First-principles data

At the transition-state theory with Eckart tunneling on PW6B95-D3(BJ)//ωB97X-D3(BJ) level, the gas-phase reaction RuO4 + Si(CH3)(OSiH3)3 → RuO3(OSi(OSiH3)3)(CH3) (second reactant: a molecular model of a methyl; surface modeled: a low-k organosilicate) (remark: not checked against measurements; spin-contaminated) shows a log10 k_HPL at 100 °C (k in cm³/molecule/s) of -46.9, a log10 k_HPL at 200 °C (k in cm³/molecule/s) of -40.1, a log10 k_HPL at 300 °C (k in cm³/molecule/s) of -35.7 and a log10 k_HPL at 400 °C (k in cm³/molecule/s) of -32.5.

At the transition-state theory with Eckart tunneling on ωB97M-V//ωB97X-D3(BJ) level, the gas-phase reaction Al(CH3)3 + SiF(OSiH3)3 → Al(CH3)2F + Si(CH3)(OSiH3)3 (second reactant: a molecular model of a fluoride; surface modeled: silica) (remark: not checked against measurements) shows a log10 k_HPL at 100 °C (k in cm³/molecule/s) of -22.5, a log10 k_HPL at 200 °C (k in cm³/molecule/s) of -21.1, a log10 k_HPL at 300 °C (k in cm³/molecule/s) of -20.2 and a log10 k_HPL at 400 °C (k in cm³/molecule/s) of -19.4.

According to transition-state theory with Eckart tunneling on PBE0-D3(BJ)//ωB97X-D3(BJ), the gas-phase ligand exchange HfCl4 + SiH(CH3)3 → HfHCl3 + SiCl(CH3)3 (remark: not checked against measurements) has a log10 k_HPL at 100 °C (k in cm³/molecule/s) of -26.9, a log10 k_HPL at 200 °C (k in cm³/molecule/s) of -24.3, a log10 k_HPL at 300 °C (k in cm³/molecule/s) of -22.6 and a log10 k_HPL at 400 °C (k in cm³/molecule/s) of -21.4.

At the transition-state theory with Eckart tunneling on CCSD(T)//ωB97X-D3(BJ) level, BCl3 + SiHCl3 → BCl2SiCl3 + HCl (silylation, gas phase) (remark: not checked against measurements) shows a log10 k_HPL at 100 °C (k in cm³/molecule/s) of -42.1, a log10 k_HPL at 200 °C (k in cm³/molecule/s) of -36.2, a log10 k_HPL at 300 °C (k in cm³/molecule/s) of -32.4 and a log10 k_HPL at 400 °C (k in cm³/molecule/s) of -29.7.

At the transition-state theory with Eckart tunneling on PW6B95-D3(BJ)//ωB97X-D3(BJ) level, the gas-phase reaction HfCl4 + SiH3OSiOSiH3 → Hf(SiCl(OSiH3)2)Cl3 (second reactant: a molecular model of a twofold Si, which is a silylene; surface modeled: silica) (remark: not checked against measurements; overstated, as the saddle lies below the reactants) shows a log10 k_HPL at 100 °C (k in cm³/molecule/s) of -10.3, a log10 k_HPL at 200 °C (k in cm³/molecule/s) of -11.3, a log10 k_HPL at 300 °C (k in cm³/molecule/s) of -12.1 and a log10 k_HPL at 400 °C (k in cm³/molecule/s) of -12.6.

At the transition-state theory with Eckart tunneling on CCSD(T)//ωB97X-D3(BJ) level, SiH(CH3)3 + SiH4 → CH3Si(CH3)2SiH3 + H2 (silylation, gas phase) (remark: not checked against measurements) shows a log10 k_HPL at 100 °C (k in cm³/molecule/s) of -57.1, a log10 k_HPL at 200 °C (k in cm³/molecule/s) of -47.7, a log10 k_HPL at 300 °C (k in cm³/molecule/s) of -41.5 and a log10 k_HPL at 400 °C (k in cm³/molecule/s) of -37.1.

According to transition-state theory with Eckart tunneling on ωB97M-V//ωB97X-D3(BJ), the gas-phase protolysis Pt(acac)2 + HCOOH → Pt(HCOO)(acac) + Hacac (Hacac: acetylacetone (enol), acac: acetylacetonate) (remark: this method missed its lab check on rates; part of the path wasn't followed, so the barrier may be higher) has a log10 k_HPL at 100 °C (k in cm³/molecule/s) of -19.8, a log10 k_HPL at 200 °C (k in cm³/molecule/s) of -18.6, a log10 k_HPL at 300 °C (k in cm³/molecule/s) of -17.8 and a log10 k_HPL at 400 °C (k in cm³/molecule/s) of -17.2.

At the transition-state theory with Eckart tunneling on PW6B95-D3(BJ)//ωB97X-D3(BJ) level, the gas-phase protolysis Rh(Me-amd)(CO)2 + CH3OH → Rh(CH3O)(CO)2 + HMe-amd (HMe-amd: N,N'-dimethylacetamidine, Me-amd: N,N'-dimethylacetamidinate) (remark: the same calculation in ωB97M-V missed its lab check on rates; in ωB97M-V at 300 °C it's limited by the products' separation, so only an upper bound) shows a log10 k_HPL at 100 °C (k in cm³/molecule/s) of -24.6, a log10 k_HPL at 200 °C (k in cm³/molecule/s) of -20.9, a log10 k_HPL at 300 °C (k in cm³/molecule/s) of -18.5 and a log10 k_HPL at 400 °C (k in cm³/molecule/s) of -17.2.

According to transition-state theory with Eckart tunneling on ωB97M-V//ωB97X-D3(BJ), the ligand-exchange pathway from SiH2I2 + SiH2Cl2 to SiHClI2 + SiH3Cl in the gas phase (remark: not checked against measurements) has a log10 k_HPL at 100 °C (k in cm³/molecule/s) of -39.1, a log10 k_HPL at 200 °C (k in cm³/molecule/s) of -34.0, a log10 k_HPL at 300 °C (k in cm³/molecule/s) of -30.6 and a log10 k_HPL at 400 °C (k in cm³/molecule/s) of -28.2.

At the transition-state theory with Eckart tunneling on PBE0-D3(BJ)//ωB97X-D3(BJ) level, the ligand-exchange pathway from RhCl(CO)2 + BH3 to RhH(CO)2 + BH2Cl in the gas phase (remark: not checked against measurements; in ωB97M-V at 300 °C it's limited by collisions, so only an upper bound; overstated, as the saddle lies below the reactants; the pair may be trapped as a complex) shows a log10 k_HPL at 100 °C (k in cm³/molecule/s) of -9.2, a log10 k_HPL at 200 °C (k in cm³/molecule/s) of -9.2, a log10 k_HPL at 300 °C (k in cm³/molecule/s) of -9.1 and a log10 k_HPL at 400 °C (k in cm³/molecule/s) of -9.1.

At the transition-state theory with Eckart tunneling on PW6B95-D3(BJ)//ωB97X-D3(BJ) level, the ligand-exchange pathway from WF6 + SiCl4 to WClF5 + SiCl3F in the gas phase (remark: not checked against measurements) shows a log10 k_HPL at 100 °C (k in cm³/molecule/s) of -32.8, a log10 k_HPL at 200 °C (k in cm³/molecule/s) of -28.9, a log10 k_HPL at 300 °C (k in cm³/molecule/s) of -26.4 and a log10 k_HPL at 400 °C (k in cm³/molecule/s) of -24.6.

At the transition-state theory with Eckart tunneling on ωB97M-V//ωB97X-D3(BJ) (ωB97X-V for some structures) level, the gas-phase reaction MoCl5 + Si(NH2)4 → Mo(NHSi(NH2)3)Cl4 + HCl (second reactant: a molecular model of an amino group; surface modeled: silicon nitride) (remark: not checked against measurements; another of the model's groups binds in the highest saddle, which may lie too low; overstated, as the saddle lies below the reactants) shows a log10 k_HPL at 100 °C (k in cm³/molecule/s) of -14.2, a log10 k_HPL at 200 °C (k in cm³/molecule/s) of -14.6, a log10 k_HPL at 300 °C (k in cm³/molecule/s) of -14.9 and a log10 k_HPL at 400 °C (k in cm³/molecule/s) of -15.1.